compound  space group  case  theory  remark  result
P-3m1 PtSe2(0001) on P21/c HfO2(10-1)  -  -  r2SCAN+rVV10 with HSE06 band edges  this method failed a lab check: a barrier's change between two metals on one substrate  Schottky barrier height for electrons 3.34 eV; Schottky barrier height for holes 2.33 eV
R-3c Al2O3(01-12) on Fm-3m TbN(100)  -  -  r2SCAN+rVV10 with HSE06 band edges  4f levels left out  valence-band edge of the film above that of the substrate -3.06 eV; conduction-band edge of the film above that of the substrate 4.41 eV
Mo₅B₆  Cmmm, no. 65  partner: MgO(001)  DFT (r2SCAN)  -  work of adhesion to MgO(001) (r2SCAN) 2.12 J m-2
Fd-3m Si(110) on R-3 Y6WO12(11-20)  -  -  r2SCAN+rVV10 with HSE06 band edges  -  valence-band edge of the film above that of the substrate 1.93 eV; conduction-band edge of the film above that of the substrate -1.37 eV
Ge–Zn₀.₅Hg₀.₅S heterointerface (substrate: Ge(110))  -  -  HSE06+SOC  -  valence-band edge of the first layer above that of the second layer 1.49 eV; calculated band gap of the first layer 0.716 eV; calculated band gap of the second layer 1.57 eV
BeO(0001)A/NdGaO₃(110) interface  -  -  r2SCAN+rVV10 with HSE06 band edges  4f levels left out  valence-band edge of the film above that of the substrate -3.56 eV; conduction-band edge of the film above that of the substrate 0.364 eV
Ca₄Ge₃Si  Pm, no. 6  partner: GaN(10-10), face: (2 1 0)  PBEsol with HSE06's edges  -  electron Schottky barrier Φ_Bn at the interface with GaN(101̄0) from PBEsol using HSE06 band edges 1.26 eV; hole Schottky barrier Φ_Bp at the interface with GaN(101̄0) from PBEsol using HSE06 band edges 1.93 eV
monolayer PtTeS stacked on monolayer MoTeS  -  -  r2SCAN+rVV10 with HSE06 band edges  this method failed a lab check: barrier for holes  valence-band edge of the bottom layer above that of the top layer 0.172 eV
LiI(110)/AlInAs₂(100) [zincblende (110)] interface, lattice match 2  -  -  r2SCAN+rVV10 with HSE06 band edges  -  valence-band edge of the film above that of the substrate -1.77 eV; conduction-band edge of the film above that of the substrate 1.79 eV
Sb₂S₃(100)/cubic C(110) interface  -  -  r2SCAN+rVV10 with HSE06 band edges  -  valence-band edge of the film above that of the substrate 0.676 eV; conduction-band edge of the film above that of the substrate -2.84 eV
BaF₂(110)/KHoS₂(101̄4) interface  -  -  r2SCAN+rVV10 with HSE06 band edges  4f levels left out  valence-band edge of the film above that of the substrate -4.88 eV; conduction-band edge of the film above that of the substrate 0.778 eV
PbSe(110)/GaSb(110) interface  -  -  r2SCAN+rVV10  -  ideal work of separation 0.917 J m-2; shortest interatomic distance across the interface 2.50 Å; interface dipole potential -0.484 eV
CaSe(100)/SrMg₂As₂(101̄1) interface  -  -  r2SCAN+rVV10  -  ideal work of separation 0.727 J m-2; shortest interatomic distance across the interface 2.58 Å; interface dipole potential -0.0624 eV
Mg₃Ba/HfSiO₄  -  -  DFT (r2SCAN)  a learned potential made the glass  vacuum WF of the gate electrode with the dielectric removed 2.22 eV
film of Pt(110) on MgGeP₂(110)  -  -  r2SCAN+rVV10 with HSE06 band edges  this method failed a lab check: a barrier's change between two metals on one substrate  Schottky barrier height for electrons 0.917 eV; Schottky barrier height for holes 1.17 eV
CdTe(100)/MgTa₂O₆(100) interface  -  -  r2SCAN+rVV10 with HSE06 band edges  -  valence-band edge of the film above that of the substrate 3.56 eV; conduction-band edge of the film above that of the substrate 0.407 eV
Cu alloyed with S (T = 750 K)  -  -  DFT (r2SCAN)  -  ΔG_seg (bulk → GB) -0.939 eV; lowest site segregation energy ΔE_seg -1.27 eV; solute misfit volume 3.91 Å³
LaGa₂(101̄2)/LiH(100) interface  -  -  r2SCAN+rVV10  this method failed a lab check: work of separation  ideal work of separation 0.682 J m-2
Cs(110)/YB₁₂(110) interface  -  -  r2SCAN+rVV10  -  ideal work of separation 1.23 J m-2; shortest interatomic distance across the interface 3.04 Å; contact potential -3.23 eV
Pmmn Cu3Sn(001) on P-3m1 SrZn2P2(10-11)  -  -  r2SCAN+rVV10 with HSE06 band edges  this method failed a lab check: a barrier's change between two metals on one substrate  Schottky barrier height for electrons 1.14 eV; Schottky barrier height for holes 0.302 eV
LaRhSiO  P4/nmm  -  DFT (r2SCAN)  -  shear elastic modulus 50 GPa; Young's modulus (Y) 129 GPa
Sr2Cd2SbAsF2  Pmma  -  derived from HSE06 and from an estimate of the branch point (r2SCAN+rVV10)  -  shifted branch point energy E_BP measured from the valence band edge -0.17 eV
BaO(100)/K₂HgO₂(001) interface  -  -  r2SCAN+rVV10  -  ideal work of separation 0.816 J m-2; shortest interatomic distance across the interface 2.66 Å; interface dipole potential 1.44 eV
P-6m2 WC(10-10) on I4/mcm Mo2B(211)  -  -  r2SCAN+rVV10  -  ideal work of separation 5.31 J m-2; shortest interatomic distance across the interface 1.60 Å; contact potential 0.640 eV
BaCl₂(100)/SrCaGe(100) interface  -  -  r2SCAN+rVV10 with HSE06 band edges  -  valence-band edge of the film above that of the substrate -5.23 eV; conduction-band edge of the film above that of the substrate 0.166 eV
La₂O₂S(0001)/Sc₂O₂S(0001) interface, lattice match 2  -  -  r2SCAN+rVV10  -  ideal work of separation 0.860 J m-2; shortest interatomic distance across the interface 1.98 Å; interface dipole potential -1.04 eV
Zr₂Si(001)/monoclinic ZrO₂(111̄) interface  -  -  r2SCAN+rVV10  -  shortest interatomic distance across the interface 2.02 Å; interface dipole potential 0.492 eV
monolayer MoTe2 on NbSe2  -  -  r2SCAN+rVV10 with HSE06 band edges  this method failed a lab check: a barrier's change between two contacts, against spectra  Schottky barrier height for electrons 1.36 eV; Schottky barrier height for holes 0.0163 eV
In₀.₃₁₂₅Ga₀.₆₈₇₅As₀.₇₅Sb₀.₂₅–In₀.₅₆₂₅Al₀.₄₃₇₅As₀.₆₈₇₅Sb₀.₃₁₂₅ heterointerface (substrate: InP(001))  -  -  HSE06+SOC  -  conduction-band edge of the second layer above that of the first layer 0.410 eV; valence-band edge of the first layer above that of the second layer 0.0430 eV; calculated band gap of the first layer 0.495 eV; calculated band gap of the second layer 0.948 eV
AuSn(101̄1)/NaBr(100) interface  -  -  r2SCAN+rVV10  this method failed a lab check: work of separation  ideal work of separation 0.357 J m-2
LiCl(100)/GeS(100) interface  -  -  r2SCAN+rVV10  -  ideal work of separation 0.253 J m-2; shortest interatomic distance across the interface 3.43 Å; interface dipole potential 0.110 eV
Nb₂AlC(0001)/hexagonal GaN(0001)A interface, lattice match 2  -  -  r2SCAN+rVV10  -  shortest interatomic distance across the interface 2.07 Å; interface dipole potential -0.764 eV